Computed values

formula & symmetry & system & functional & remark & result \\
\hline
Cu$_2$ZnAlGa & Fmm2 & - & PBEsol & - & density of states N(E) averaged over approximately E$_F$ ± 0.4 eV 0.263 states/eV per atom; energy of mixing ΔE$_{mix}$ (reference states: Cu$_2$ZnAl$_2$ and Cu$_2$ZnGa$_2$, both in space group Pmmn) 1.626 meV per atom \\
Bi5S8 & F-43m & - & LDA & - & density of states N(E) averaged over approximately E$_F$ ± 0.4 eV 0.344 states/eV per atom \\
Ca$_6$ZnGa & I4/mmm & neutral vacant Zn site ($\mathrm{Va_{Zn}}$), 32 atoms/cell & PBEsol & doubtful: it relaxed to a cell whose proportions differ from the given one's by over 8% & density of states N(E) averaged over approximately E$_F$ ± 0.4 eV 0.904 states/eV per atom \\
Ta4IrC2 & Cmcm & - & HSE06 & - & density of states N(E) averaged over approximately E$_F$ ± 0.4 eV 0.390 states/eV per atom \\
CaLa2CoBi & P2/m & - & PBEsol & - & density of states N(E) averaged over approximately E$_F$ ± 0.4 eV 0.610 states/eV per atom \\
Sc$_4$AgAl$_3$ & Pmmm & neutral vacant Al site ($\mathrm{Va_{Al}}$) (site 1 of 2), 32 atoms/cell & PBEsol & - & density of states N(E) averaged over approximately E$_F$ ± 0.4 eV 0.761 states/eV per atom \\
TaCu$_2$ & P6/mmm & substitutional Zr on the Ta site ($\mathrm{Zr_{Ta}}$), 1/12 substitution & PBEsol & - & density of states N(E) averaged over approximately E$_F$ ± 0.4 eV 0.310 states/eV per atom \\
SnGe5C2 & Pmm2 & - & HSE06 & doubtful & density of states N(E) averaged over approximately E$_F$ ± 0.4 eV 0.222 states/eV per atom \\
MgNi$_2$Sb & Fm$\bar{3}$m & substitutional Pb on the Sb site ($\mathrm{Pb_{Sb}}$), 1/8 substitution & LDA & - & density of states N(E) averaged over approximately E$_F$ ± 0.4 eV 0.472 states/eV per atom \\
Ni4Cu3Al7 & Amm2 & - & HSEsol & - & density of states N(E) averaged over approximately E$_F$ ± 0.4 eV 0.196 states/eV per atom \\
Ni$_2$InSn & Pmm2 & neutral vacant Sn site ($\mathrm{Va_{Sn}}$) (site 1 of 3), 24 atoms/cell & HSE06 & - & density of states N(E) averaged over approximately E$_F$ ± 0.4 eV 0.389 states/eV per atom \\
Zr$_3$MoC$_2$N$_2$ & P1 & neutral vacant C site ($\mathrm{Va_{C}}$) (next to 1 Mo and 5 Zr), 32 atoms/cell & PBEsol & - & density of states N(E) averaged over approximately E$_F$ ± 0.4 eV 0.369 states/eV per atom \\
BaTeSe$_2$ & P4mm & - & LDA & - & density of states N(E) averaged over approximately E$_F$ ± 0.4 eV 0.265 states/eV per atom \\
Ta$_3$Co & Pm$\bar{3}$n & - & PBEsol & - & density of states N(E) averaged over approximately E$_F$ ± 0.4 eV 0.768 states/eV per atom \\
Cu$_2$SiTe$_4$ & I$\bar{4}$2m & neutral vacant Si site ($\mathrm{Va_{Si}}$), 35 atoms/cell & vdW-DF3-opt1 & - & density of states N(E) averaged over approximately E$_F$ ± 0.4 eV 0.655 states/eV per atom \\
Ba$_3$Ta$_2$O$_7$ & I4/mmm & substitutional Nb on the Ta site ($\mathrm{Nb_{Ta}}$), dopant: Nb, 12.5% & HSE06 & - & density of states N(E) averaged over approximately E$_F$ ± 0.4 eV 0.201 states/eV per atom \\
Mo$_2$Ga$_2$C & P6$_3$/mmc & substitutional Al on the Mo site ($\mathrm{Al_{Mo}}$), dopant: Al, 25% & SOGGA & - & density of states N(E) averaged over approximately E$_F$ ± 0.4 eV 0.398 states/eV per atom \\
RhCo & P3m1 & substitutional Ni on the Co site ($\mathrm{Ni_{Co}}$) (site 6 of 7), dopant: Ni, 4.76% & PBEsol & - & density of states N(E) averaged over approximately E$_F$ ± 0.4 eV 1.253 states/eV per atom; spin polarization around the Fermi energy -12.75 %; net spin magnetisation per cell 39.75 Bohr magnetons; max. atomic spin moment m$_s$ 1.896 Bohr magnetons \\
LaNi$_4$B & P$\bar{3}$1m & substitutional P on the B site ($\mathrm{P_{B}}$), 1/6 substitution & r2SCAN+SOC & - & density of states N(E) averaged over approximately E$_F$ ± 0.4 eV 0.569 states/eV per atom \\
TiIr2In & I4/mmm & neutral Ti-on-Ir antisite, 32-atom cell & PBEsol & - & density of states N(E) averaged over approximately E$_F$ ± 0.4 eV 0.425 states/eV per atom \\
Si$_4$C$_3$Ge & Pmn2$_1$ & neutral vacant Si site ($\mathrm{Va_{Si}}$) (next to 3 C), 32 atoms/cell & PBEsol & - & density of states N(E) averaged over approximately E$_F$ ± 0.4 eV 0.119 states/eV per atom \\
TaSn$_3$S$_7$Se & P3m1 & - & TM & - & density of states N(E) averaged over approximately E$_F$ ± 0.4 eV 0.188 states/eV per atom \\
L12 TaRh$_3$ & Pm$\bar{3}$m & - & HISS & - & density of states N(E) averaged over approximately E$_F$ ± 0.4 eV 0.340 states/eV per atom \\
NbVP & P31m & - & r2SCAN+rVV10 & - & density of states N(E) averaged over approximately E$_F$ ± 0.4 eV 0.597 states/eV per atom \\
Ba$_2$SrPd$_4$Sn$_3$ & P$\bar{4}$m2 & neutral vacant Pd site ($\mathrm{Va_{Pd}}$) (site 2 of 3), 30 atoms/cell & SG4 & - & density of states N(E) averaged over approximately E$_F$ ± 0.4 eV 0.629 states/eV per atom \\
Sr$_3$Fe$_2$PbO$_9$ & P$\bar{3}$m1 & - & PBEsol & - & density of states N(E) averaged over approximately E$_F$ ± 0.4 eV 0.318 states/eV per atom; spin polarization around the Fermi energy -38.83 %; max. atomic spin moment m$_s$ 2.625 Bohr magnetons \\
Ti4ZnGa11 & P4mm & - & PBEsol & - & density of states N(E) averaged over approximately E$_F$ ± 0.4 eV 0.311 states/eV per atom; shear modulus (VRH average) 74.18 GPa; polycrystalline Young's modulus (Hill) 182.3 GPa; C11 211.3 GPa; C12 70.53 GPa; C13 60.26 GPa \\
MgSnIn$_4$Se$_8$ & R3m & neutral Sn on the Se site ($\mathrm{Sn_{Se}}$) (next to 3 In and 1 Mg), 28 atoms/cell & PBEsol & - & density of states N(E) averaged over approximately E$_F$ ± 0.4 eV 0.296 states/eV per atom \\
CoNi$_2$ & Immm & - & r2SCAN & - & density of states N(E) averaged over approximately E$_F$ ± 0.4 eV 0.898 states/eV per atom; spin polarization around the Fermi energy -69.63 %; max. atomic spin moment m$_s$ 2.022 Bohr magnetons \\
Ag$_8$Cu & P$\bar{3}$m1 & neutral vacant Cu site ($\mathrm{Va_{Cu}}$), 36 atoms/cell & PBEsol & - & density of states N(E) averaged over approximately E$_F$ ± 0.4 eV 0.274 states/eV per atom \\
Ca$_2$Cu$_3$InGa$_4$ & P$\bar{4}$m2 & - & r2SCAN+rVV10 & - & density of states N(E) averaged over approximately E$_F$ ± 0.4 eV 0.362 states/eV per atom \\
padmaite (PdBiSe) & - & substitutional Pt on the Pd site ($\mathrm{Pt_{Pd}}$), 1/8 substitution & PBEsol & - & density of states N(E) averaged over approximately E$_F$ ± 0.4 eV 0.414 states/eV per atom \\